Computed values

rev-vdW-DF2//r²SCAN+rVV10 predicts that the reaction C8H11O3Si* + H2O → C8H12O3Si + OH* at a full inhibitor layer of trimethoxy(phenyl)silane (bound by SiPh(OMe)3 + H* → SiC8H11O2* + CH4O; 2.5 per nm²) on amorphous HfO2 with 6.7 OH per nm² (1.19 nm² cell) (remark: r2SCAN+rVV10 missed its lab check on layers' densities and losses; one patch of a glass that a learned potential made) has a reaction energy (from the separated reactants to the adsorbed products) of 0.41 eV, a reaction energy (from the separated reactants to the separated products) of 0.81 eV and a desorption energy of the gaseous product of 0.39 eV.

rev-vdW-DF2//r²SCAN+rVV10 gives the reaction HfCp2Me2 → C12H15Hf* + H* (by C-H scission; HfCp2Me2 = bis(cyclopentadienyl)dimethylhafnium) at a full inhibitor layer of butanethiol (bound by BuSH → C4H9S* + ½ H2; 5.7 per nm²), less one molecule per cell, on clean (0001) facet of Ru (slab cell with a surface area of 1.57 nm²) (remark: not checked against measurements; the inhibitors move aside, over an unknown barrier) a reaction energy (from the separated reactants to the adsorbed products) of 0.77 eV.

r²SCAN+rVV10 predicts that the reaction Si(OH)(OtBu)3 → Si(OtBu)3* + OH* (Si(OH)(OtBu)3 = tris(tert-butoxy)(hydroxy)silane) at a full inhibitor layer of (dimethylamino)trimethylsilane (bound by SiMe3(NMe2) → SiC5H14N* + ½ H2; 2.0 per nm²) on clean (110) facet of W (slab cell with a surface area of 1.48 nm²) (remark: not checked against measurements; a product has no bond to the surface, and might desorb; other bonds change too) has a reaction energy (from the separated reactants to the adsorbed products) of -0.41 eV.

HSE06-D3(BJ)//r²SCAN+rVV10 predicts that the reaction O-[C3H9Si]* + Al(iBu)3 → O-Al(iBu)2* + [C3H9Si]iBu (Al(iBu)3 = triisobutylaluminium) at a full inhibitor layer of (dimethylamino)trimethylsilane (bound by SiMe3(NMe2) + H* → SiC3H9* + C2H7N; 2.8 per nm²), less one molecule per cell, on amorphous SiO2 with 4.1 OH per nm² (1.45 nm² cell) (remark: not checked against measurements; includes a rearrangement of the surface; one patch of a glass that a learned potential made; the slab has a lower form) has a reaction energy (from the separated reactants to the adsorbed products) of -0.97 eV and a reaction energy (from the separated reactants to the separated products) of -1.08 eV.